Computed values

lithium hydroxide (P2₁/m, No. 11) | PBE+D3(BJ) | average distance from the Li site to its 11 nearest neighbors 2.280 Å